Simulation summary

Crystal & Symmetry & Case & Method & Remark & Result \\
\hline
Q³ α-cristobalite SiO$_{2}$(101) surface (4.9 SiOH nm⁻²) & - & band of the Ge-O stretch of OH bonded to Ge (mixed with the torsion of OH bonded to Ge; one mode per cell) at the reacting site after the step Ge-O-H* + HfCl4 → Ge-O-HfCl3* + HCl (earlier: GeCl4 binds at O-H and loses Cl as HCl, then H2O replaces the grafted group's Cl with OH, releasing HCl (three times)), computational cell 1.6 nm² in area & rev-vdW-DF2 & such values missed their lab check in r2SCAN+rVV10; the product may have lower forms; less sure, as it couples to atoms that were held & harmonic wavenumber 733 cm-1 \\
InGaZnO$_{4}$ (amorphous, surface OH: 6.9 nm⁻²) & - & band of the bend of OH bonded to Ga and In (the 3rd highest in wavenumber of 3 such; one mode per cell) at the reacting site after the step O-H* + MoO2Cl2 → O-MoO2Cl* + HCl, computational cell 1.2 nm² in area & DFT-PBEsol & such values missed their lab check in r2SCAN+rVV10; one small patch, and a learned potential made the glass; the product may have lower forms & harmonic wavenumber 697 cm-1 \\
Si(100)-(2×1), with one H on each dimer atom & - & band of the wag of CH2 bonded to C and N (mixed with the umbrella of CH3 bonded to C; 5 modes per cell) at the reacting site after the step Si-H* + Hf(NEt2)4 → Si-Hf(NEt2)3* + HNEt2, 1.2 nm² cell & rev-vdW-DF2 & the product may have lower forms & harmonic wavenumber (intensity-weighted mean) 1334 cm-1 \\
Ru(0001)-(2×2)-O (hcp hollow, 1/4 ML) & - & band of the C-H stretch of CH2 bonded to C and Ru (the higher in wavenumber of 2 such; one mode per cell) at the reacting site after the step Pt(MeCp)Me3 → C9H15Pt* + H* (Pt(MeCp)Me3 dissociates at a C-H bond of the ring's methyl), computational cell 1.0 nm² in area & rev-vdW-DF2 & such values missed their lab check in r2SCAN+rVV10; the product may have lower forms & harmonic wavenumber 2966 cm-1 \\
bare hexagonal La2O3(0001) & - & band of the antisymmetric C-H stretch of CH3 bonded to Si (the higher in wavenumber of 2 such; one mode per cell) at the reacting site after the step SiMe3(NMe2) → SiMe3* + NMe2*, 1.2 nm² cell & DFT-PBEsol & such values missed their lab check in r2SCAN+rVV10; the product may have lower forms & harmonic wavenumber 3043 cm-1 \\
clean 2×1-reconstructed Ge(001) surface & - & band of the bend of GeH bonded to B and two Ge (mixed with the Ge-B stretch of BH2 bonded to two Ge; skeletal bend at GeH bonded to B and two Ge; the lower in wavenumber of 2 such; one mode per cell) at the reacting site after the step BH3(g) → BH2* + H* (at the two atoms of one dimer (bare Ge and bare Ge)), computational cell 2.6 nm² in area & r²SCAN+rVV10 & other bonds also changed, which the equation doesn't show; the product may have lower forms & harmonic wavenumber 495 cm-1 \\
pristine Mo(110) & - & band of the in-plane vibration of H bonded to three Mo (the lower in wavenumber of 2 such; one mode per cell) at the reacting site after the step SiHMe3 → SiMe3* + H*, computational cell 1.1 nm² in area & r²SCAN+rVV10 & such values missed their lab check in r2SCAN+rVV10; the product may have lower forms & harmonic wavenumber 779 cm-1; harmonic wavenumber with D in place of H 549 cm-1 \\
bare Ir(111) & - & band of the skeletal bend at N bonded to two C and two Ir (mixed with the skeletal bend at Ir bonded to 9 Ir and N; the 3rd highest in wavenumber of 3 such; one mode per cell) at the reacting site after the step Hf(NMe2)4 → Hf(NMe2)3* + NMe2*, 1.0 nm² cell & r²SCAN+rVV10 & such values missed their lab check in r2SCAN+rVV10; the product may have lower forms & harmonic wavenumber 329 cm-1; harmonic wavenumber with D in place of H 296 cm-1 \\
(0001) face of beta-Si$_{3}$N$_{4}$ carrying 6.0 NH$_{2}$ sites and 6.0 NH sites per nm² & - & gain peak (mostly the bend of NH bonded to two Si; the higher in wavenumber of 2 such) in the infrared difference spectrum (after less before, reacting groups only, field normal to the surface, 20 cm-1 line width) of the step N-H* + B2H6 → N-B2H5* + H2, computational cell 1.5 nm² in area & r²SCAN+rVV10 & such values missed their lab check in r2SCAN+rVV10; the product may have lower forms & harmonic wavenumber 1239 cm-1 \\
baddeleyite-type hafnium dioxide & - & substitutional Mg impurity at the Hf site neighboring a substitutional S impurity at the O site (Mg$_{Hf}$–S$_{O}$), charge +2, at a 3-fold site of O, C1 symmetry, local vibrational mode: the 2nd highest of 2, mainly a stretch of O-S & DFT-r2SCAN & its lab check passed, but had no case like this; may lie within the host's longitudinal optical band & harmonic wavenumber 835 cm-1; harmonic wavenumber (³⁴S in place of ³²S at the defect's S) 829 cm-1 \\
wurtzite GaN & P63mc & interstitial F next to interstitial F, charge -2, Cs symmetry, further mode above the host's phonon bands: the 3rd highest of 4, largest on an N with 4 Ga as neighbours & DFT-r2SCAN & - & harmonic wavenumber 779 cm-1 \\
(0001)-oriented SiC (4H polytype) with one OH bonded to each uppermost silicon atom & - & band of the bend of OH bonded to Mo and Si (the lower in wavenumber of 2 such; one mode per cell) at the reacting site after the step O-H* + MoO2Cl2 → O-MoO2Cl* + HCl, computational cell 1.0 nm² in area & DFT-PBEsol & an idealized termination; the product may have lower forms & harmonic wavenumber 1003 cm-1 \\